At the r²SCAN level, ZnGa<sub>2</sub>GeN<sub>4</sub> [I-4, #82] shows a high-frequency dielectric constant ε<sub>∞</sub> (r2SCAN) of 5.55.

According to r²SCAN, chalcopyrite LiInTe<sub>2</sub> [I-42d, #122] has a high-frequency dielectric constant ε<sub>∞</sub> (r2SCAN) of 6.38.

At the r²SCAN level, Li5Cu3S4 [Pm] shows a high-frequency dielectric constant ε<sub>∞</sub> (r2SCAN) of 6.27.

At the r²SCAN level, CsAlF<sub>3</sub> [Fm-3m, #225] shows a high-frequency dielectric constant ε<sub>∞</sub> (r2SCAN) of 2.70.

According to r²SCAN, Be<sub>2</sub>B<sub>2</sub>O<sub>5</sub> [Cmc2<sub>1</sub>, #36] has a high-frequency dielectric constant ε<sub>∞</sub> (r2SCAN) of 2.93.

According to r²SCAN, Li3ZnAlS4 [P21] has a high-frequency dielectric constant ε<sub>∞</sub> (r2SCAN) of 4.15.

At the r²SCAN level, LuMg2TaN4 [P2/c] shows a high-frequency dielectric constant ε<sub>∞</sub> (r2SCAN) of 7.92.

According to r²SCAN, PbPdCl6 [R-3m] has a high-frequency dielectric constant ε<sub>∞</sub> (r2SCAN) of 6.82.

According to r²SCAN, vacancy-ordered double perovskite Rb2SnBr6 [Fm-3m] has a high-frequency dielectric constant ε<sub>∞</sub> (r2SCAN) of 3.36.

At the r²SCAN level, BaGaF<sub>5</sub> [P2<sub>1</sub>2<sub>1</sub>2<sub>1</sub>, #19] shows a high-frequency dielectric constant ε<sub>∞</sub> (r2SCAN) of 2.33.

According to r²SCAN, KTlAg2S2 [Pm] has a high-frequency dielectric constant ε<sub>∞</sub> (r2SCAN) of 6.65.

According to r²SCAN, CaAlSiH [P3m1, #156] has a high-frequency dielectric constant ε<sub>∞</sub> (r2SCAN) of 12.08.

According to r²SCAN, chalcopyrite CdSiAs2 [I-42d] has a high-frequency dielectric constant ε<sub>∞</sub> (r2SCAN) of 11.20. Experimentally, CdSiAs2 (I-42d) has an electronic permittivity of 11.6 (in the basal plane).

At the r²SCAN level, Rb<sub>2</sub>InH<sub>2</sub>(BH<sub>4</sub>) [P2<sub>1</sub>/m, #11] shows a high-frequency dielectric constant ε<sub>∞</sub> (r2SCAN) of 3.90.

At the r²SCAN level, BaAl<sub>2</sub>S<sub>4</sub> [Cccm, #66] shows a high-frequency dielectric constant ε<sub>∞</sub> (r2SCAN) of 4.06.

According to r²SCAN, BeGeN<sub>2</sub> [Pna2<sub>1</sub>, #33] has a high-frequency dielectric constant ε<sub>∞</sub> (r2SCAN) of 4.93.

At the r²SCAN level, cubic BaSO<sub>4</sub> shows a high-frequency dielectric constant ε<sub>∞</sub> (r2SCAN) of 2.58.

At the r²SCAN level, RbAu<sub>3</sub>Se<sub>2</sub> [P-3m1, #164] shows a high-frequency dielectric constant ε<sub>∞</sub> (r2SCAN) of 5.99.

At the r²SCAN level, LaSeS [P2<sub>1</sub>/c, #14] shows a high-frequency dielectric constant ε<sub>∞</sub> (r2SCAN) of 11.01.

According to r²SCAN, CsScSi2O5(OH)2 [P21] has a high-frequency dielectric constant ε<sub>∞</sub> (r2SCAN) of 2.76.

At the r²SCAN level, Na3CuC4 [I-4m2] shows a high-frequency dielectric constant ε<sub>∞</sub> (r2SCAN) of 3.22.

According to r²SCAN, rock-salt AgCl [Fm-3m, #225] has a high-frequency dielectric constant ε<sub>∞</sub> (r2SCAN) of 4.60. As measured, it has an electronic permittivity of 3.92 (298 K).

According to r²SCAN, Sr2CaAsN [Imma] has a high-frequency dielectric constant ε<sub>∞</sub> (r2SCAN) of 7.47.

According to r²SCAN, AgCuS [Cmcm, #63] has a high-frequency dielectric constant ε<sub>∞</sub> (r2SCAN) of 9.99.

At the r²SCAN level, Li2CdGeSe4 [I-4] shows a high-frequency dielectric constant ε<sub>∞</sub> (r2SCAN) of 5.32.